compound & method & remark & log10 of the impurity diffusion coefficient in cm² s⁻¹ \\
\hline
Al solute in Cu under +1.5 GPa at T = 620 °C & PBEsol barriers and modes in the five-frequency model & positive pressure is hydrostatic tension & -12.88 \\
Tl solute in Ag under +0.2 GPa at T = 370 °C & PBEsol barriers and modes in the five-frequency model & positive pressure is hydrostatic tension & -14.36 \\
Ga solute in Ag under −1.2 GPa at T = 415 °C & PBEsol barriers and modes in the five-frequency model & positive pressure is hydrostatic tension & -14.30 \\
Pb solute in Ag under −1.2 GPa at T = 295 °C & PBEsol barriers and modes in the five-frequency model & positive pressure is hydrostatic tension & -16.46 \\